{"formula": "rhombohedral As3 Bi4", "sg": "No. 166", "case": "Pb-for-Bi substitution (PbBi) (3-fold site), on 1 of 16 sublattice sites", "xc": "GGA-PBEsol", "substitution energy [eV]": -0.12}
{"formula": "tetragonal Ga4 Ir1 La2 Rh3", "sg": "No. 115", "case": "neutral N at an interstitial site (N_i), 30-site supercell", "xc": "GGA-PBEsol", "N(E) within ~0.4 eV of E_F [states/eV per atom]": 0.438}
{"formula": "trigonal N3 Ta1 W2", "sg": "No. 156", "case": "neutral W monovacancy (VW) (site 3 of 4), 48-site supercell", "xc": "OFR2", "N(E) within ~0.4 eV of E_F [states/eV per atom]": 0.503}
{"formula": "trigonal rubidium hexafluorogermanate", "xc": "GGA-PBEsol", "B_0 [GPa]": 27}
{"formula": "monoclinic Hf1 Nb2 O8 Ti1", "sg": "No. 5", "case": "neutral O monovacancy (VO) (next to 2 Nb and 1 Ti), 36-site supercell", "xc": "HSE03", "remark": "doubtful", "net spin magnetization integrated over the cell [μB]": 1.98}
{"formula": "H-type lanthanum pyrosilicate", "sg": "No. 2", "xc": "LDA", "remark": "doubtful: it includes the strain energy of another functional's geometry", "ΔE_f [eV/atom]": -3.57}
{"formula": "monoclinic Cu1 F8 Mg1 Sr1", "sg": "No. 8", "xc": "AM05+U", "remark": "doubtful: it includes the strain energy of another functional's geometry", "enthalpy of mixing ΔH_mix from the C2/m end members Mg2CuF8 and Sr2CuF8 [meV atom⁻¹]": 20.52}
{"formula": "orthorhombic Ca3 Ge4 Pt2 Rh2", "sg": "No. 71", "case": "neutral Pt monovacancy (VPt), 33-site supercell", "xc": "r²SCAN", "N(E) within ~0.4 eV of E_F [states/eV per atom]": 0.385}
{"formula": "cubic molybdenum", "sg": "No. 223", "case": "(001) face, slab thickness = 8.1 Å", "xc": "GGA-PBEsol", "remark": "doubtful", "N(E) within ~0.2 eV of E_F [states/eV per atom]": 0.895}
{"formula": "tetragonal Nb1 Ta5 Ti2", "sg": "No. 139", "xc": "r²SCAN+SOC", "N(E) within ~0.4 eV of E_F [states/eV per atom]": 1.437}
{"formula": "orthorhombic Ag2 Pd1", "sg": "No. 62", "case": "(100) face, slab thickness = 11.5 Å", "xc": "GGA-PBEsol", "N(E) within ~0.2 eV of E_F [states/eV per atom]": 0.316}
{"formula": "orthorhombic La2 Pd3 Si3", "sg": "No. 59", "xc": "GGA-PBEsol", "N(E) within ~0.4 eV of E_F [states/eV per atom]": 0.608}
{"formula": "Ba2CaNbO6", "sg": "C2/m", "case": "(010) surface, 8.9 Å film", "xc": "r²SCAN", "work function [eV]": 5.74}
{"formula": "In4S2Se3Te", "sg": "Pm", "case": "sheet, 1 layer", "xc": "r²SCAN+D4", "cleavage energy [J/m^2]": 0.22}
{"formula": "rhombohedral Rh3 Sn4", "sg": "No. 166", "xc": "r²SCAN", "cell parameter a [angstrom]": 4.108, "c lattice constant [angstrom]": 28.85}
{"formula": "orthorhombic B4 Pu1 Ru1", "sg": "No. 65", "xc": "r²SCAN", "remark": "not the ground state", "N(E) within ~0.4 eV of E_F [states/eV per atom]": 0.408, "spin polarisation of the electronic states near the Fermi level [%]": 49.53, "maximum local spin moment [μB]": 4.681}
{"formula": "BaAgSF", "sg": "P4/nmm", "case": "(100) surface, 16.8 Å film", "xc": "r²SCAN+SOC", "calculated direct gap E_g,dir [eV]": 1.752}
{"formula": "trigonal tantalum disilicide", "sg": "No. 153", "case": "Ni-for-Ta substitution (NiTa), on 1 of 9 sublattice sites", "xc": "PET-OMat-S (machine-learned potential)", "substitution energy [eV]": 2.45}
{"formula": "tetragonal Bi1 In1 Sn1", "sg": "No. 107", "case": "(100) face, slab thickness = 9.0 Å", "xc": "r²SCAN+SOC", "remark": "doubtful", "N(E) within ~0.2 eV of E_F [states/eV per atom]": 0.520}
{"formula": "tetragonal Ba1 Ca2 H14 Ti2", "sg": "No. 139", "case": "neutral H monovacancy (VH) (2-fold site), 38-atom host supercell, chemical potentials taken from the elemental phases", "xc": "HSE06", "E_form [eV]": 0.58}
{"formula": "CaZr2TeO8", "sg": "Cmmm", "case": "P substituting for O (next to 1 Ca, 1 Te and 1 Zr), 1 in 16", "xc": "GGA-PBEsol", "substitution energy [eV]": 5.18}
{"formula": "tetragonal Ba1 Rh2 Zn2", "sg": "No. 139", "case": "(100) face, slab thickness = 4.5 Å", "xc": "r²SCAN", "remark": "doubtful", "N(E) within ~0.2 eV of E_F [states/eV per atom]": 0.786}
{"formula": "tetragonal Au4 Ca1 Pd2", "sg": "No. 139", "case": "(101) face, slab thickness = 12.7 Å", "xc": "r²SCAN", "E_surf [J/m^2]": 1.16}
{"formula": "MnPdTe4", "sg": "C2/m", "case": "(010) surface, 4.0 Å film", "xc": "HSE06", "maximum local spin moment [μB]": 4.230}